Computed values

LaAlP2O6 in R-3m, no. 166, at 5 GPa
functional: LC-ωPBE
calculated lowest direct bandgap: 9.803 eV

SiSe2 in Ibam, no. 72, at 4 GPa
functional: HSE06+D3
calculated lowest direct bandgap: 2.706 eV
median energy of optical transitions: 7.091 eV